| formula | space group | lab value | theory | shear modulus [GPa] | Young's modulus E [GPa] | ν | mass density [g/cm3] | B [GPa] | universal anisotropy index A^U |
|---|---|---|---|---|---|---|---|---|---|
| Sc$_2$InSi$_2$ | No. 127 | - | DFT (r2SCAN) | 60.2 | 149 | 0.24 | 4.64 | 93.6 | 0.28 |
| Ti4Ni4Si7 | I4/mmm | - | DFT (r2SCAN) | 112 | 279 | 0.25 | 5.39 | 184 | 0.04 |
| Ni$_3$Ga$_7$ | No. 229 | - | DFT (r2SCAN) | 63.3 | 161 | 0.27 | 7.54 | 118 | 0.30 |
| CrNi2Si3 | Pmc21 | - | DFT (r2SCAN) | 109 | 276 | 0.26 | 5.89 | 192 | 0.77 |
| BaB2Se4 | Cc | - | r2SCAN+rVV10 | 17.2 | 43.6 | 0.27 | 4.67 | 28.3 | 1.5 |
| Cs2SnTe4 | Pnma | Cs2SnTe4 (orthorhombic): density = 5.04 g/cm³ (single crystal, calculated from lattice parameters, X-ray) | r2SCAN+rVV10 | 10.1 | 25.1 | 0.25 | 5.11 | 16.3 | 0.29 |
| CaAgAl$_6$ | No. 123 | - | DFT (r2SCAN) | 39.8 | 101 | 0.27 | 3.24 | 71.6 | 0.57 |
| Hf$_2$TiCu$_4$Si$_4$ | No. 71 | - | DFT (r2SCAN) | 91.2 | 230 | 0.26 | 8.18 | 160 | 0.27 |
| C23H28NO3P | P1 | - | r2SCAN+rVV10 | 4.8 | 12.7 | 0.32 | 1.31 | 11.6 | 4.0 |
| Chevrel LiMo$_6$S$_8$ | - | - | DFT (r2SCAN) | 30.1 | 79.3 | 0.31 | 5.10 | 69.4 | 1.7 |
| SbPF$_6$ | No. 6 | - | r2SCAN+rVV10 | 6.8 | 17.8 | 0.31 | 3.42 | 13.6 | 13 |
| Sc$_4$GaC$_2$As | No. 187 | - | DFT (r2SCAN) | 66.8 | 165 | 0.24 | 4.32 | 104 | 0.08 |